Simulation summary

We ran r²SCAN+D3(BJ) on Pb₂ZnI₆ [P3̄1m] and found that its computed band gap is 2.35 eV.
We ran DFT-r2SCAN on Nb₄C₂SiSn [P6̄m2] and found that its resistivity at 300 K is 36.5 μΩ cm.
When InGaAsP [I2₁2₁2₁] is calculated with DFT-HSE06, the computed smallest direct gap is 1.340 eV.
When RuCo2Ni2 [R-3m] (+0.8% biaxial strain in the (0001) plane) is calculated with HISS (remark: doubtful), the volume is 12.9 Å³ per atom.